amorphous Y2O3, one H2 molecule, at one cell's bottleneck, in a ring of 4 Y and 4 O atoms, centred 1 Å from the nearest atom of the undisturbed glass, closest contact H to O 1.61 Å
functional: rev-vdW-DF2 on r2SCAN+rVV10 geometries
remark: not checked against measurements; a learned potential made the glass; bonds of the glass change; for the intact gas, which may also react with the glass
barrier to permeation (highest point of the easiest path through the glass, relative to the free gas): 1.57 eV
barrier to diffusion (highest point of the easiest path through the glass, relative to the lowest site): 1.29 eV

surface reaction CH3C(CH3)NCCH3* → CH3C(CH2)NCCH3* + H* over θ-CuAl2(101) (Al/Cu termination)
functional: r2SCAN+rVV10//rev-vdW-DF2
remark: not checked against measurements
reaction energy (each species adsorbed separately): -0.23 eV

dicopper oxide (Cu2O) (#224), Cu vacancy neighboring a H interstitial defect (V_Cu–H_i), charge 0, C3v symmetry, local vibrational mode: the 5th highest of 5, mostly of atoms other than the defect's H, in a phonon gap
functional: DFT-r2SCAN
remark: may depend on the cell's size and k-points
share of the mode's kinetic energy (on an O 1.03 Å from the defect's H): 0.40
share of the mode's kinetic energy (on a nearby O): 0.26
share of the mode's kinetic energy (on the defect's H): 0.02

amorphous Ga2O3, Ga atom (neighbours O at 1.82, 1.87, 1.97 and 1.98 Å; nearest metal Ga at 2.67 Å; 3.84 Å from the defect) at an O vacancy (charge +1; the missing O was bonded to 3 Ga; nearest metals Ga at 1.9 Å, Ga at 2.2 Å, Ga at 3.1 Å, Ga at 3.1 Å and Ga at 3.2 Å)
functional: DFT-r2SCAN
remark: not checked against measurements; a learned potential made the glass; this method's Ga and In couplings were 30 to 70% too small in two measured radicals; the isotropic part lacks core polarization; this form is never the stable one in HSE06
isotropic ⁶⁹Ga hyperfine coupling: 757 MHz
principal ⁶⁹Ga hyperfine value (smallest in size): 723 MHz
principal ⁶⁹Ga hyperfine value (middle in size): 724 MHz
principal ⁶⁹Ga hyperfine value (largest in size): 823 MHz